First-principles data

diamond cubic Si [Fd-3m], Zn(Si)–F(i) pair, charge 0, spin 1/2, about Cs symmetry, nucleus: Si with 4 Si at 2.35 to 2.36 Å, 5.77 Å from the atom with the most spin / DD-PBE0 on HSE06 geometries / net spin on the atom (in its Voronoi cell) 0.016 electrons
zinc-blende GaAs [F-43m], interstitial H, charge -1, C3v symmetry / HSE06 at r2SCAN's lattice / bond length H-Ga (at the defect, 64-site cell, one k-point) 1.666 Å
amorphous In-Zn oxide (In:Zn = 2:1), Zn atom (bonded to 4 O at 1.91 to 2.07 Å), defect-free, quenched sample 2 / r²SCAN (remark: such values missed their lab check; a learned potential made the glass; the sign means little, as η is near 1) / quadrupole coupling C_Q of ⁶⁷Zn -27.2 MHz / field-gradient asymmetry η 0.98
bixbyite In2O3 [Ia-3], Bi(In), lowest formation energy configuration for each q / HSE06 (remark: not checked against measurements) / relaxation volume (charge +2, Fermi level at the valence band top) 4.2 Å³ / relaxation volume (charge +2, Fermi level at the conduction band bottom) 16.1 Å³ / slope of the formation energy with tensile biaxial strain in the (001) plane (charge +2, Fermi level at the valence band top) -46 meV/% / slope of the formation energy with tensile strain under uniaxial stress along [110] (charge +2, Fermi level at the valence band top, minimum over orientations) -32 meV/% / slope of the formation energy with tensile strain under uniaxial stress along [110] (charge +2, Fermi level at the valence band top, maximum over orientations) 1 meV/%
a free-standing (001) film of 6 cation layers cut from monoclinic (P21/c) Hf0.5Zr0.5O2, Hf and Zr in alternate planes, with 2 HF taken up on each face per 27 Å² cell / one-shot HSE06 on r2SCAN+rVV10 orbitals and geometries (remark: this method missed its lab check; sensitive to the arrangement of H; the k-mesh can miss a band edge) / ionisation energy (from the bulk band edge, face with the higher vacuum level) 8.73 eV / ionisation energy (from the bulk band edge, face with the lower vacuum level) 7.48 eV
a 3-atom Bi cluster on monolayer WSe2, lowest flat-lying form / r2SCAN+rVV10 / shortest Bi-Bi distance within the cluster 2.86 Å / shortest distance to a surface Se atom 3.45 Å / net Bader charge on the cluster 0.16 e / net Hirshfeld spin moment on the cluster 0.7 μB / adhesion energy against the free cluster frozen in this shape (positive if bound) 0.69 eV
interstitial S at an asymmetric Σ75 (3 -4 0)/(2 -11 10) GB in fcc Cu, 52.2°, site at rank 3 of 62 in descending stability according to a machine-learned interatomic potential, solute atoms per area 1.04 nm⁻² / LAK + Landauer transport (remark: the same calculation in r2SCAN missed its lab check on pure metals' clean boundaries) / specific resistance added to the clean boundary's 0.102 fΩ m² / specific resistance 0.304 fΩ m² / mean electron reflection probability 26.2 % / Landauer conductance per area 0.8608 ×10¹⁵ S/m²
InGaZnO4 quenched into the amorphous state at 3 K ps⁻¹, O atom (neighbours Ga at 1.86 Å (which has 4 O), Ga at 1.89 Å (3 O), Zn at 1.96 Å (4 O); 2.89 Å from the defect) at an O vacancy (charge +1; the missing O was bonded to 1 Ga and 2 Zn; nearest metals Ga at 1.8 Å, Zn at 2.1 Å, Zn at 2.1 Å, Zn at 3.2 Å and Zn at 3.5 Å) / HSE06 on r2SCAN geometries (remark: a learned potential made the glass; this form is never the stable one in HSE06) / net s spin on the atom (in its PAW sphere) 0.008 electrons / net p spin on the atom (in its PAW sphere) 0.047 electrons
amorphous Al2O3 with 7.2×10¹⁴ F atoms/cm², ligand transfer F* + TiCl4 → Cl* + TiFCl3, which hands Cl to a top Al atom (originally bonded to 2 O and 2 F), 1.11 nm² surface cell / HSE06-D3(BJ)//r2SCAN+rVV10 (remark: r2SCAN+rVV10 missed its lab check on barriers; a higher saddle may lie on the way; a lower path may exist; much of the barrier may be the way back from a partly reacted state; one patch of a glass that a learned potential made; the surface is metastable, as it has a lower form) / activation barrier (from the adsorbed state) 0.65 eV / transition-state energy (relative to the separated reactants) -0.26 eV / reverse barrier (from the adsorbed products) 0.77 eV / overall barrier (largest rise from any state to a later one, desorption included) 1.01 eV
Mo(110) surface carrying 14.3 adsorbed sulfur atoms per nm², with no termination before adsorption, reaction H2S(g) → S(surface) + H2(g), 0.84 nm² surface cell / rev-vdW-DF2//r2SCAN+rVV10 (remark: r2SCAN+rVV10 missed its lab check; a rebuilt layer, which a real surface needn't reach) / mean reaction energy (from zero up to this coverage) -1.83 eV
Σ37 (610)[001] symmetric tilt grain boundary in fcc Al / r²SCAN / shortest Al-Al distance 2.62 Å
reaction Ti(CH3)2Cp2* → Ti(cyclo[CCHCHCHCH])(CH3)2(Cp)* + H* on Si-terminated C49-TiSi2(021) (axes a < c < b) / r2SCAN+rVV10//rev-vdW-DF2 (remark: this method puts whole depositions too far uphill) / reaction energy (each species adsorbed separately) -0.13 eV